Computed values

[r²SCAN shifted to the HSE06 gap] Sr5V3O13 (P63/m): direct absorption onset at α = 1 μm⁻¹ = 3.56 eV, theoretical absorption threshold measured from the band-gap energy = 0.08 eV, direct absorption onset at α = 10 μm⁻¹ = 6.05 eV, direct optical absorption coefficient α at λ = 589 nm = 0.00 per μm, η_max of an ideal 0.5 μm thick solar cell (direct transitions only) = 0.9 %
[r²SCAN shifted to the HSE06 gap with spin–orbit coupling] YIrH₆ (R-3m): direct absorption onset at α = 1 μm⁻¹ = 3.47 eV, theoretical absorption threshold measured from the band-gap energy = 0.87 eV, direct absorption onset at α = 10 μm⁻¹ = 3.80 eV, direct optical absorption coefficient α at λ = 589 nm = 0.00 per μm, η_max of an ideal 0.5 μm thick solar cell (direct transitions only) = 1.0 %
[r²SCAN+rVV10 shifted to the HSE06 gap] Cs₂BaSrBr₆ (P2₁/c): direct absorption onset at α = 1 μm⁻¹ = 5.91 eV, theoretical absorption threshold measured from the band-gap energy = 0.05 eV, direct absorption onset at α = 10 μm⁻¹ = 6.52 eV, direct optical absorption coefficient α at λ = 589 nm = 0.00 per μm, η_max of an ideal 0.5 μm thick solar cell (direct transitions only) = 0.0 %
[r²SCAN+rVV10 shifted to the HSE06 gap] C₁₄H₄N₂O₈Pb₂ (C2/c): direct absorption onset at α = 1 μm⁻¹ = 3.47 eV, theoretical absorption threshold measured from the band-gap energy = 0.25 eV, direct absorption onset at α = 10 μm⁻¹ = 4.23 eV, direct optical absorption coefficient α at λ = 589 nm = 0.00 per μm, η_max of an ideal 0.5 μm thick solar cell (direct transitions only) = 1.3 %